Calculated properties

p(2×2)-reconstructed clean Si(100) with buckled dimers, one impact of a neutral 50 eV Ar atom, incident along the normal, on a line that passes 1.79 Å from Si at the top and 0.84 Å from Si 1.4 Å below the top, slab at 0 K / r2SCAN (remark: not checked against measurements; one trajectory, not a mean) / lasting energy change (of the relaxed slab and whatever left it, at rest, over the untouched slab and the free projectile) 10.28 eV